First-principles data

tetragonal Nb3Cu5 (P4/mmm) was studied in r²SCAN, where its formation energy per atom equals 0.1 eV atom⁻¹.
Within r²SCAN, tetragonal Ru3Ag2Cu2 (I4mm) is found to have a formation energy per atom of 0.3 eV atom⁻¹.
tetragonal In8Al (I4/mmm) was studied in GGA-PBEsol, where its formation energy per atom equals 0.0 eV atom⁻¹.
monoclinic Pt3SiGe4 (Pm) was studied in GGA-PBEsol, where its formation energy per atom equals -0.3 eV atom⁻¹.
Within SevenNet-0 (machine-learned potential), rhombohedral W4V3 (R-3m) is found to have a formation energy per atom of -0.2 eV atom⁻¹.
trigonal Ta2CuCS2 (P3m1) was studied in LDA (remark: doubtful: it includes the strain energy of another functional's geometry), where its formation energy per atom equals -0.8 eV atom⁻¹.
Within GGA-PBEsol, Fe4Pt3Ni (C2/m) is found to have a formation energy per atom of -0.2 eV atom⁻¹.
Within LDA, monoclinic TiSnPtTe6 (Cm) (remark: doubtful: it includes the strain energy of another functional's geometry) is found to have a formation energy per atom of -0.3 eV atom⁻¹.
orthorhombic Ba2ZnBi2 (Cmc21) was studied in PET-OMat-S (machine-learned potential), where its formation energy per atom equals -0.7 eV atom⁻¹.
Mg5Pt3 (Cmmm) was studied in LDA (remark: doubtful: it includes the strain energy of another functional's geometry), where its formation energy per atom equals -0.7 eV atom⁻¹.
Within HSE, trigonal NbWMoSe6 (P3m1) (remark: doubtful: it includes the strain energy of another functional's geometry) is found to have a formation energy per atom of -0.8 eV atom⁻¹.
Within r²SCAN+rVV10, monoclinic KAuCdTe2 (P2/c) (remark: doubtful: it includes the strain energy of another functional's geometry) is found to have a formation energy per atom of -0.6 eV atom⁻¹.